{"compound": "(CH₃)₃CN adsorbed on O-precovered Mo(110) with 9.1 O atoms per nm²", "system": "1.75 nm² surface supercell", "method": "rev-vdW-DF2", "shortest bond from adsorbate N to surface Mo [Å]": 2.07, "longest C-C bond length within the adsorbate [Å]": 1.54, "C-N bond length within the adsorbate [Å]": 1.51}